1. Ge dangling bond (backed by two Ge and one O) with added O near the interface of GeO2 on Ge(001), distance from interface 1 into the Ge: 0.8 Å: HSE06 (remark: one site in one model; shallow levels aren't counted; a lower structure may be missing; the passivant also bonds to other atoms; includes a wider rearrangement of the stack; its depth differs with its charge) stable defect charge at E$_{F}$ − E$_{V}$ = 0, with E$_{V}$ that of Ge 1 e, equilibrium charge state at E$_{F}$ = E$_{C}$ in Ge -1 e
2. three-coordinate N bonded to three Ge atoms in place of a dangling-bond Ge near the SiO$_{2}$/Ge(001) boundary, distance from interface 2 into the Ge: 1.0 Å: TASK (remark: one site in one model; shallow levels aren't counted) stable defect charge at E$_{F}$ − E$_{V}$ = 0, with E$_{V}$ that of Ge 0.00 e, equilibrium charge state at E$_{F}$ = E$_{C}$ in Ge -1 e